| Compound | Space group | Theory | Volume [Å³ per atom] |
|---|---|---|---|
| KCd$_{2}$IO$_{6}$ | R3 | r2SCAN | 14.4 |